Relaxed structures from a DFT study of interstitial N at the threading screw (c-type) dislocation in GaN (P63mc)

They can include metastable forms and reference structures, such as a clean host or a free molecule. Learned potentials proposed many of the starting structures, and made any amorphous part.

The defect in the dipole's cell (Ga336N337, charge -1), relaxed in r2SCAN:
673
Lattice="17.5781 -19.2567 2.5678 20.6375 19.2567 -2.5087 0 0 10.3674" pbc="T T T"
N 15.424 13.218 -1.38
N 16.983 10.501 -1.332
N 23.307 10.572 -1.305
N 24.89 13.336 -1.292
N 20.137 10.551 -1.239
N 18.545 13.309 -1.178
N 21.715 13.328 -1.156
N 23.285 16.096 -0.986
Ga 13.751 8.67 -0.908
Ga 26.517 8.738 -0.897
N 20.108 16.085 -0.938
Ga 15.363 11.397 -0.784
Ga 15.347 5.934 -0.654
Ga 24.911 6.005 -0.691
Ga 16.948 8.679 -0.676
Ga 23.323 8.737 -0.671
Ga 24.92 11.482 -0.734
Ga 20.134 8.716 -0.596
Ga 18.533 11.456 -0.611
Ga 21.725 11.475 -0.595
Ga 16.928 14.205 -0.56
Ga 18.545 5.952 -0.507
Ga 21.732 5.977 -0.517
Ga 20.118 14.215 -0.452
Ga 23.313 14.225 -0.507
Ga 23.327 3.24 -0.355
Ga 16.957 3.204 -0.326
Ga 20.149 3.219 -0.28
N 4.246 3.237 -0.246
Ga 18.5 16.959 -0.23
Ga 21.692 16.966 -0.219
Ga 12.199 0.456 0.022
Ga 15.39 0.462 -0.007
Ga 18.578 0.465 0.004
Ga 21.754 0.478 0.008
Ga 24.91 0.501 -0.024
N 32.822 3.254 -0.003
N 7.492 3.221 0.063
N 9.263 0.383 0.237
Ga 2.627 2.287 0.236
Ga 23.4 -2.267 0.38
Ga 5.823 2.281 0.358
Ga 34.452 2.277 0.38
Ga 13.829 -2.285 0.483
N 9.05 5.935 0.507
N 31.227 5.982 0.462
Ga 26.604 -2.268 0.618
Ga 31.251 2.274 0.626
N 29.561 3.228 0.611
N 10.617 8.684 0.702
N 29.653 8.744 0.726
Ga 24.983 -5.029 0.783
N 8.947 -3.142 0.777
N 10.738 3.202 0.812
Ga 32.872 5.037 0.841
N 7.427 -5.917 0.917
Ga 12.245 -5.021 0.908
Ga 10.634 -2.244 0.939
Ga 9.047 2.378 0.877
Ga 7.389 5.022 0.878
N 28.055 5.985 0.91
N 12.22 5.929 0.977
N 13.791 8.679 1.047
Ga 10.649 -7.765 1.138
Ga 26.551 -7.831 1.086
N 26.478 8.746 1.059
Ga 28.112 -5.12 1.196
N 31.472 -3.379 1.159
N 30.093 -0.94 1.213
Ga 8.982 7.765 1.156
N 15.389 11.423 1.169
N 24.892 11.505 1.221
N 5.809 -3.16 1.317
N 26.45 3.228 1.304
Ga 29.705 5.031 1.289
N 15.372 5.908 1.303
N 24.884 5.982 1.263
N 16.963 8.676 1.278
N 23.302 8.735 1.283
N 18.546 11.464 1.343
Ga 9.061 -4.981 1.362
N 13.801 3.127 1.441
Ga 10.581 5.012 1.396
N 18.551 5.928 1.447
N 21.723 5.953 1.438
N 20.132 8.709 1.358
N 21.716 11.487 1.359
N 16.963 14.223 1.395
N 23.299 14.257 1.448
Ga 7.474 -7.764 1.494
Ga 29.736 -7.844 1.457
N 34.508 -3.172 1.54
Ga 12.162 7.772 1.544
Ga 28.11 7.814 1.533
N 20.126 14.24 1.502
Ga 29.747 -2.665 1.572
N 16.973 3.158 1.631
N 23.322 3.191 1.601
Ga 31.37 -5.175 1.712
N 7.161 -0.371 1.667
N 28.166 0.444 1.671
N 20.152 3.177 1.676
Ga 13.754 10.52 1.658
Ga 26.517 10.575 1.711
N 18.527 16.995 1.725
N 21.7 17.003 1.737
Ga 5.871 -5.028 1.784
N 4.162 -0.39 1.81
Ga 28.075 2.343 1.793
Ga 26.514 5.087 1.796
Ga 15.347 7.77 1.846
Ga 24.921 7.827 1.84
Ga 7.392 -2.253 1.89
N 1.026 -0.409 1.86
N 32.934 -0.363 1.888
N 36.087 -0.41 1.93
N 15.417 0.389 1.949
N 24.974 0.419 1.939
Ga 13.752 5.017 1.872
Ga 16.949 10.517 1.903
Ga 23.325 10.569 1.926
Ga 15.362 13.245 1.861
Ga 24.92 13.324 1.937
N 29.593 0.067 2.034
N 12.252 0.284 1.978
N 18.593 0.414 1.96
N 21.778 0.424 1.966
Ga 18.545 7.785 2
Ga 21.734 7.808 1.998
Ga 20.133 10.549 1.992
Ga 12.229 2.213 2.057
Ga 16.952 5.034 2.099
Ga 23.334 5.065 2.073
Ga 18.529 13.29 2.05
Ga 21.721 13.308 2.073
Ga 4.241 -2.279 2.191
Ga 32.855 -2.296 2.154
N 2.618 2.351 2.192
Ga 20.147 5.048 2.16
Ga 23.309 16.06 2.241
N 15.402 -16.017 2.307
N 18.61 -16.02 2.254
N 17.021 -2.339 2.279
N 20.214 -2.328 2.26
N 23.417 -2.324 2.339
Ga 8.804 0.339 2.314
Ga 15.384 2.282 2.319
Ga 24.935 2.32 2.26
N 5.802 2.377 2.307
N 34.458 2.357 2.345
Ga 20.108 16.047 2.289
N 13.84 -2.363 2.435
Ga 18.568 2.295 2.396
Ga 21.755 2.307 2.388
N 17.004 -13.283 2.503
N 20.212 -13.285 2.513
N 18.618 -5.071 2.485
N 21.816 -5.065 2.534
N 13.797 -13.272 2.65
N 18.61 -10.546 2.607
N 17.014 -7.809 2.631
N 20.216 -7.807 2.618
N 15.422 -5.079 2.585
N 26.652 -2.346 2.59
Ga 2.598 0.461 2.595
Ga 5.713 0.471 2.589
N 31.271 2.527 2.622
N 23.423 -13.298 2.696
N 15.407 -10.543 2.683
N 21.815 -10.55 2.687
N 25.014 -5.058 2.74
Ga 17.012 -0.456 2.7
Ga 20.192 -0.446 2.7
Ga 23.384 -0.429 2.721
Ga 26.6 -0.419 2.715
Ga 34.508 0.451 2.699
Ga 37.659 0.455 2.675
Ga 31.463 0.643 2.68
Ga 17.01 -16.97 2.805
N 13.814 -7.81 2.794
N 23.415 -7.807 2.758
Ga 13.849 -0.462 2.754
N 8.962 2.265 2.833
N 7.419 5.052 2.831
N 32.864 5.127 2.797
N 25.014 -10.565 2.921
N 12.2 -10.527 2.905
N 12.233 -5.088 2.86
N 10.679 -2.422 2.899
N 26.6 -7.819 3.043
Ga 18.624 -3.201 2.978
Ga 21.813 -3.189 3.013
Ga 4.198 3.209 2.98
Ga 15.414 -14.22 3.124
Ga 18.604 -14.22 3.062
N 10.608 -7.763 3.095
Ga 15.449 -3.21 3.068
Ga 10.718 -0.537 3.108
N 9.028 7.754 3.113
Ga 21.789 -14.225 3.151
Ga 17.016 -11.468 3.237
Ga 20.2 -11.467 3.242
Ga 17.032 -5.958 3.204
Ga 20.215 -5.951 3.183
N 28.197 -5.081 3.16
Ga 25.011 -3.166 3.182
Ga 32.904 3.251 3.226
N 29.632 5.068 3.248
Ga 15.433 -8.714 3.341
Ga 18.616 -8.711 3.258
Ga 21.799 -8.71 3.325
Ga 23.396 -5.945 3.312
N 9.007 -4.987 3.323
Ga 7.373 3.172 3.276
Ga 13.828 -11.46 3.384
Ga 23.381 -11.476 3.407
N 29.783 -7.825 3.414
Ga 13.855 -5.971 3.384
Ga 12.304 -3.239 3.365
N 10.625 4.961 3.357
Ga 24.971 -8.724 3.544
N 7.429 -7.746 3.451
N 29.885 -2.489 3.511
N 12.203 7.739 3.501
N 28.064 7.815 3.489
Ga 12.238 -8.699 3.567
Ga 26.552 -5.968 3.618
N 13.788 10.514 3.613
Ga 10.647 -11.459 3.672
Ga 10.654 -5.929 3.725
N 31.406 -5.109 3.666
N 5.838 -4.976 3.743
Ga 28.159 -3.24 3.749
N 27.952 2.308 3.748
N 26.452 5.072 3.749
Ga 8.976 5.915 3.732
Ga 31.29 5.962 3.686
N 26.482 10.577 3.666
N 7.424 -2.172 3.849
Ga 29.644 3.229 3.827
N 13.796 4.976 3.829
N 15.377 7.753 3.8
N 24.888 7.82 3.794
N 15.372 13.293 3.811
Ga 9.06 -8.687 3.896
Ga 28.146 -8.733 3.878
Ga 10.57 8.686 3.929
N 16.963 10.528 3.855
N 20.131 10.555 3.945
N 23.305 10.573 3.879
N 24.888 13.336 3.893
Ga 29.739 -5.989 4.05
Ga 9.076 -3.163 3.982
Ga 29.735 -0.655 4.045
N 12.242 2.171 4.001
Ga 10.564 3.129 4.005
N 23.301 5.046 4.026
N 18.552 7.775 3.953
N 21.72 7.799 3.952
Ga 29.7 8.73 3.953
N 18.533 13.317 4.006
N 21.711 13.33 4.028
Ga 7.473 -5.925 4.145
N 32.95 -2.271 4.112
N 4.246 -2.232 4.147
N 16.968 5.005 4.053
N 20.139 5.025 4.113
Ga 28.106 5.984 4.139
N 24.871 2.289 4.212
Ga 12.153 5.92 4.204
N 20.099 16.089 4.245
N 23.281 16.097 4.197
N 15.385 2.242 4.272
N 18.561 2.261 4.35
N 21.728 2.275 4.342
Ga 13.748 8.687 4.274
Ga 26.517 8.737 4.287
Ga 31.353 -3.303 4.43
Ga 15.341 11.446 4.395
Ga 24.919 11.483 4.45
Ga 5.888 -3.174 4.542
N 2.638 0.5 4.547
N 5.843 0.531 4.521
Ga 26.503 3.277 4.536
Ga 15.345 5.941 4.529
Ga 24.915 6.001 4.494
Ga 16.94 8.696 4.506
Ga 23.322 8.736 4.513
N 31.326 0.446 4.587
N 37.665 0.493 4.629
Ga 20.131 8.719 4.588
Ga 18.527 11.463 4.573
Ga 21.722 11.476 4.589
Ga 16.918 14.219 4.626
N 13.779 -0.51 4.71
N 16.981 -0.492 4.655
N 20.163 -0.484 4.654
N 23.316 -0.479 4.675
N 26.391 -0.488 4.684
N 34.49 0.487 4.654
Ga 13.745 3.192 4.663
Ga 18.542 5.959 4.676
Ga 21.732 5.98 4.667
Ga 20.113 14.218 4.731
Ga 23.311 14.226 4.677
N 17.01 -16.914 4.763
Ga 34.492 -3.222 4.754
Ga 23.329 3.245 4.828
N 18.606 -3.226 4.933
Ga 7.501 -0.406 4.905
Ga 27.997 0.527 4.858
N 4.244 3.236 4.938
Ga 16.957 3.207 4.858
Ga 20.148 3.222 4.903
N 18.605 -14.172 5.016
N 15.397 -3.23 5.024
N 21.811 -3.224 4.97
Ga 4.249 -0.45 5.044
Ga 18.493 16.963 4.955
Ga 21.687 16.967 4.965
N 15.41 -14.168 5.081
N 21.799 -14.17 5.105
N 20.217 -5.964 5.138
N 25.021 -3.223 5.146
Ga 1.045 -0.46 5.089
Ga 32.872 -0.496 5.088
N 10.464 -0.408 5.09
N 17.009 -11.435 5.191
N 20.209 -11.439 5.195
N 18.613 -8.701 5.211
N 17.011 -5.963 5.159
Ga 36.072 -0.472 5.161
Ga 12.198 0.458 5.206
Ga 15.389 0.463 5.177
Ga 18.575 0.467 5.188
Ga 21.746 0.482 5.193
Ga 24.889 0.516 5.16
N 7.491 3.221 5.247
N 32.817 3.231 5.184
N 13.811 -11.42 5.339
N 15.409 -8.694 5.295
N 21.817 -8.707 5.279
N 13.799 -5.956 5.34
N 23.423 -5.968 5.269
N 12.169 -3.203 5.329
N 23.409 -11.456 5.361
N 9.261 0.382 5.421
Ga 2.625 2.286 5.42
Ga 15.421 -16.05 5.533
Ga 18.6 -16.049 5.483
N 12.2 -8.688 5.524
N 25.014 -8.729 5.5
Ga 17.014 -2.285 5.508
Ga 20.204 -2.279 5.488
Ga 5.822 2.281 5.541
N 10.607 -11.441 5.629
N 26.617 -5.972 5.573
Ga 23.393 -2.263 5.562
Ga 34.45 2.265 5.572
N 31.23 5.979 5.645
Ga 17.013 -13.297 5.733
Ga 20.192 -13.296 5.743
N 10.59 -5.926 5.685
Ga 18.618 -5.033 5.715
N 28.241 -3.178 5.7
Ga 13.829 -2.284 5.667
N 9.049 5.936 5.691
Ga 18.609 -10.542 5.838
N 28.195 -8.745 5.834
Ga 20.208 -7.786 5.848
Ga 15.43 -5.036 5.815
Ga 21.805 -5.028 5.763
Ga 26.563 -2.233 5.805
Ga 31.242 2.248 5.8
N 29.573 3.23 5.777
Ga 13.842 -13.277 5.88
Ga 23.374 -13.308 5.922
Ga 15.428 -10.536 5.914
Ga 21.793 -10.545 5.916
N 9.018 -8.685 5.852
Ga 17.023 -7.786 5.861
N 10.617 8.685 5.885
N 29.654 8.742 5.91
Ga 13.835 -7.785 6.024
Ga 23.393 -7.788 5.987
N 29.785 -5.973 6.003
Ga 24.985 -5.017 5.971
N 8.945 -3.141 5.961
N 10.737 3.202 5.996
Ga 32.867 5.024 6.03
Ga 24.977 -10.563 6.149
Ga 12.239 -10.534 6.132
N 7.426 -5.917 6.101
Ga 12.244 -5.02 6.092
Ga 10.634 -2.244 6.123
Ga 9.047 2.377 6.06
Ga 7.389 5.022 6.061
N 28.06 5.979 6.094
N 12.22 5.93 6.16
N 13.791 8.68 6.229
N 26.48 8.742 6.243
Ga 10.649 -7.763 6.322
Ga 26.567 -7.794 6.269
Ga 8.982 7.765 6.339
N 15.387 11.428 6.346
Ga 28.15 -5.002 6.381
N 31.348 -3.167 6.374
N 24.894 5.969 6.447
N 24.893 11.503 6.405
Ga 9.06 -4.981 6.546
N 5.807 -3.16 6.501
N 26.485 3.193 6.488
Ga 29.71 5.024 6.472
N 15.372 5.908 6.486
N 16.963 8.678 6.459
N 20.133 8.708 6.542
N 23.306 8.73 6.466
N 18.546 11.467 6.527
N 21.717 11.485 6.542
Ga 29.735 -7.802 6.64
N 13.801 3.127 6.624
Ga 10.58 5.012 6.579
N 18.552 5.927 6.63
N 21.727 5.95 6.622
N 16.963 14.234 6.581
N 23.301 14.255 6.632
Ga 7.473 -7.764 6.678
N 34.494 -3.161 6.717
Ga 12.162 7.772 6.726
Ga 28.111 7.809 6.716
N 20.128 14.239 6.685
Ga 29.738 -2.143 6.783
N 28.285 0.363 6.843
N 16.975 3.158 6.815
N 23.334 3.185 6.786
Ga 13.756 10.52 6.839
Ga 31.313 -5.039 6.881
N 7.158 -0.371 6.85
N 20.156 3.175 6.859
Ga 26.518 10.572 6.894
N 18.539 16.997 6.909
N 21.705 17.003 6.92
Ga 5.869 -5.028 6.968
N 1.01 -0.407 7.044
N 4.156 -0.39 6.994
N 29.61 -0.221 6.974
Ga 28.13 2.303 6.963
Ga 26.526 5.065 6.976
Ga 15.347 7.77 7.028
Ga 24.925 7.819 7.022
Ga 15.365 13.247 7.036
Ga 7.391 -2.253 7.074
N 32.823 -0.358 7.057
N 36.044 -0.405 7.117
N 15.418 0.389 7.133
N 18.596 0.414 7.144
N 24.998 0.41 7.126
Ga 13.752 5.017 7.055
Ga 16.949 10.518 7.083
Ga 23.327 10.566 7.109
Ga 24.921 13.322 7.12
N 12.252 0.283 7.161
N 21.786 0.422 7.151
Ga 12.23 2.212 7.24
Ga 18.545 7.784 7.183
Ga 21.736 7.806 7.182
Ga 20.133 10.549 7.175
Ga 18.529 13.293 7.235
Ga 16.953 5.033 7.283
Ga 20.149 5.047 7.344
Ga 23.339 5.06 7.257
Ga 21.723 13.307 7.256
N 18.607 -16.022 7.438
Ga 4.238 -2.279 7.375
N 20.216 -2.329 7.444
Ga 32.874 -2.269 7.359
N 2.611 2.35 7.376
Ga 24.952 2.311 7.445
Ga 23.312 16.059 7.424
N 15.396 -16.023 7.491
N 17.022 -2.339 7.463
N 23.423 -2.327 7.523
Ga 8.802 0.337 7.497
Ga 15.385 2.282 7.502
N 5.798 2.375 7.49
N 34.427 2.351 7.529
Ga 20.114 16.045 7.473
N 13.84 -2.363 7.619
Ga 18.571 2.295 7.579
Ga 21.761 2.306 7.572
N 17.001 -13.285 7.688
N 20.21 -13.286 7.697
N 18.619 -5.071 7.669
N 21.818 -5.065 7.718
N 13.793 -13.28 7.837
N 18.609 -10.547 7.791
N 17.014 -7.81 7.815
N 20.216 -7.807 7.802
N 15.422 -5.079 7.769
N 26.654 -2.349 7.783
Ga 2.589 0.46 7.777
Ga 5.71 0.47 7.772
N 31.192 2.461 7.777
N 23.422 -13.298 7.879
N 21.815 -10.55 7.871
N 15.405 -10.546 7.868
N 23.415 -7.807 7.942
N 25.015 -5.057 7.927
Ga 13.85 -0.462 7.938
Ga 17.014 -0.456 7.884
Ga 20.197 -0.447 7.884
Ga 23.396 -0.432 7.906
Ga 26.629 -0.435 7.924
Ga 34.434 0.448 7.878
Ga 31.232 0.547 7.858
Ga 37.634 0.455 7.857
Ga 17.007 -16.972 7.99
N 13.814 -7.811 7.978
N 12.233 -5.088 8.044
N 8.96 2.262 8.016
N 7.416 5.048 8.014
N 32.842 5.089 7.983
N 25.014 -10.564 8.104
N 12.2 -10.528 8.089
N 10.68 -2.423 8.082
Ga 18.602 -14.222 8.246
N 26.603 -7.815 8.223
Ga 18.625 -3.201 8.162
Ga 21.816 -3.189 8.197
Ga 4.194 3.207 8.164
Ga 15.413 -14.225 8.31
Ga 21.788 -14.225 8.335
N 10.608 -7.764 8.279
N 28.214 -5.075 8.332
Ga 15.449 -3.21 8.252
Ga 10.718 -0.537 8.292
N 9.024 7.745 8.296
Ga 17.015 -11.47 8.422
Ga 20.2 -11.468 8.426
Ga 18.616 -8.712 8.441
Ga 17.033 -5.959 8.388
Ga 20.215 -5.951 8.367
Ga 25.018 -3.168 8.378
Ga 32.839 3.194 8.403
N 29.626 5.063 8.434
Ga 15.432 -8.716 8.526
Ga 21.799 -8.71 8.509
Ga 23.398 -5.945 8.496
N 9.008 -4.988 8.507
Ga 12.304 -3.24 8.549
Ga 7.371 3.169 8.459
N 10.624 4.956 8.541
Ga 13.826 -11.465 8.57
Ga 23.381 -11.476 8.59
N 29.784 -7.822 8.596
N 7.429 -7.747 8.635
Ga 13.855 -5.971 8.567
Ga 24.974 -8.722 8.724
N 12.203 7.729 8.684
N 28.063 7.815 8.672
Ga 12.238 -8.7 8.751
Ga 26.565 -5.961 8.789
N 31.407 -5.098 8.827
N 29.932 -2.367 8.755
N 13.797 10.491 8.796
N 26.483 10.577 8.85
Ga 10.648 -11.462 8.856
Ga 10.654 -5.93 8.909
N 5.839 -4.977 8.926
Ga 28.23 -3.236 8.901
N 27.921 2.32 8.913
N 26.446 5.077 8.929
Ga 8.974 5.908 8.915
Ga 31.285 5.955 8.87
N 7.425 -2.172 9.033
Ga 29.618 3.229 9.024
N 13.797 4.972 9.013
N 15.381 7.744 8.984
N 24.887 7.821 8.976
Ga 9.061 -8.689 9.08
Ga 28.147 -8.731 9.059
N 18.559 7.765 9.136
N 21.723 7.796 9.135
Ga 10.568 8.67 9.113
Ga 29.7 8.728 9.137
Ga 29.748 -5.988 9.231
Ga 9.077 -3.164 9.165
N 12.242 2.168 9.185
Ga 10.562 3.125 9.188
N 16.97 5.001 9.237
N 23.302 5.041 9.21
Ga 7.474 -5.926 9.328
N 4.248 -2.233 9.33
N 32.974 -2.237 9.314
N 20.142 5.02 9.296
Ga 28.1 5.986 9.322
N 24.868 2.278 9.396
Ga 12.153 5.913 9.388
N 15.385 2.24 9.456
N 18.562 2.259 9.533
N 21.728 2.271 9.525
Ga 31.39 -3.309 9.596
Ga 5.89 -3.175 9.725
Ga 29.898 -0.652 9.727
N 2.644 0.501 9.73
N 5.846 0.531 9.704
Ga 26.482 3.288 9.717
N 16.983 -0.493 9.838
N 20.167 -0.485 9.838
N 34.525 0.501 9.829
N 37.68 0.497 9.809
N 31.451 0.601 9.784
Ga 13.745 3.189 9.847
N 16.995 -16.914 9.947
N 13.78 -0.511 9.894
N 23.328 -0.484 9.858
N 26.435 -0.492 9.886
Ga 34.503 -3.214 9.952
Ga 28.035 0.575 9.969
N 18.607 -3.227 10.117
Ga 7.504 -0.406 10.088
N 18.6 -14.175 10.2
N 15.398 -3.231 10.208
N 21.815 -3.225 10.154
Ga 4.253 -0.45 10.227
N 15.401 -14.176 10.264
N 21.795 -14.173 10.288
N 17.01 -5.965 10.342
N 20.216 -5.965 10.321
N 25.029 -3.228 10.338
Ga 1.053 -0.459 10.271
Ga 32.907 -0.453 10.292
Ga 36.09 -0.467 10.338
N 10.465 -0.409 10.273
N 17.005 -11.44 10.375
N 20.206 -11.441 10.379
N 18.611 -8.703 10.395
N 23.403 -11.464 10.543
N 13.804 -11.434 10.524
N 15.406 -8.699 10.479
N 21.813 -8.71 10.463
N 13.799 -5.958 10.524
N 23.419 -5.973 10.453
N 12.169 -3.203 10.512
Ga 15.399 -16.059 10.718
Ga 18.59 -16.051 10.666
N 12.2 -8.692 10.708
N 25.001 -8.748 10.68
N 26.588 -6.028 10.746
Ga 17.015 -2.286 10.691
Ga 20.207 -2.28 10.671
N 10.606 -11.447 10.813
N 28.202 -3.349 10.843
Ga 17.005 -13.302 10.916
Ga 20.189 -13.299 10.926
N 10.591 -5.927 10.868
Ga 18.617 -5.034 10.899
Ga 21.804 -5.03 10.946
Ga 18.606 -10.544 11.021
N 28.189 -8.765 11.017
N 9.018 -8.687 11.036
Ga 17.021 -7.789 11.045
Ga 20.206 -7.788 11.032
Ga 15.43 -5.037 10.999
Ga 13.824 -13.298 11.061
Ga 23.37 -13.314 11.105
Ga 15.422 -10.544 11.097
Ga 21.79 -10.548 11.099
Ga 13.834 -7.787 11.208
Ga 23.39 -7.793 11.17
N 29.79 -6.026 11.19
Ga 24.97 -10.576 11.332
Ga 12.237 -10.539 11.316
